Calculations on ordered AgAlTe1.5S0.5 [C2] with derived from AMSET without the carriers' screening of phonons (r2SCAN's bands fitted to HSE06's, with spin-orbit coupling), and from the phonons' Boltzmann equation (r2SCAN+rVV10) yield a figure of merit zT at 600 K and optimal hole doping, with κl scaled from its 300 K value of 0.55. With derived from AMSET without the carriers' screening of phonons (r2SCAN's bands fitted to HSE06's, with spin-orbit coupling), and from the phonons' Boltzmann equation (r2SCAN+rVV10), we obtain for CsGa5Te8 [I-4m2] (temperature: 300) a figure of merit zT at 600 K and optimal hole doping, with κl scaled from its 300 K value of 0.52. With derived from AMSET without the carriers' screening of phonons (r2SCAN's bands fitted to HSE06's, with spin-orbit coupling), and from the phonons' Boltzmann equation (r2SCAN), we obtain for B2CS [I-42d] a figure of merit zT at 600 K and optimal hole doping, with κl scaled from its 300 K value of 0.020. Calculations on AgCu3O2 [I4132] (temperature: 600, bands: hse06, carriers: holes, doping: 19) with derived from AMSET without the carriers' screening of phonons (r2SCAN's bands fitted to HSE06's, with spin-orbit coupling), and from the phonons' Boltzmann equation (r2SCAN+U) yield a figure of merit zT at 600 K and optimal hole doping, with κl scaled from its 300 K value of 0.4. With derived from AMSET without the carriers' screening of phonons (r2SCAN's bands fitted to HSE06's, with spin-orbit coupling), and from the phonons' Boltzmann equation (r2SCAN), we obtain for Y4C3 [I-43d] (temperature: 600, bands: hse06, carriers: holes, doping: 19) a figure of merit zT at 600 K and optimal hole doping, with κl scaled from its 300 K value of 0.37. Calculations on Cd3Se2S [Cc] with derived from AMSET without the carriers' screening of phonons (r2SCAN's bands fitted to HSE06's, with spin-orbit coupling), and from the phonons' Boltzmann equation (r2SCAN+rVV10) yield a figure of merit zT at 600 K and optimal hole doping, with κl scaled from its 300 K value of 0.24. Calculations on Hg2As3P [P21] (temperature: 300) with derived from AMSET without the carriers' screening of phonons (r2SCAN's bands fitted to HSE06's, with spin-orbit coupling), and from the phonons' Boltzmann equation (r2SCAN) yield a figure of merit zT at 600 K and optimal hole doping, with κl scaled from its 300 K value of 2.05. With derived from AMSET without the carriers' screening of phonons (r2SCAN's bands fitted to HSE06's, with spin-orbit coupling), and from the phonons' Boltzmann equation (r2SCAN+rVV10), we obtain for Ba3BiN [P63/mmc] a figure of merit zT at 600 K and optimal hole doping, with κl scaled from its 300 K value of 0.32.